Calculated properties

RPBE on rescaled rev-vdW-DF2 geometries run on layer of atomic N on the Cu(111) surface, N coverage of 9.9 atoms/nm² (remark: the same calculation in rev-vdW-DF2 missed its lab check on pure metals; the layer reconstructs the surface, and other reconstructions may be lower; metastable, as a structure with two adatoms bonded lies lower) finished: layer adsorption energy per N atom, referenced to NH3(g) minus 3/2 H2(g), exothermic negative = 3.00 eV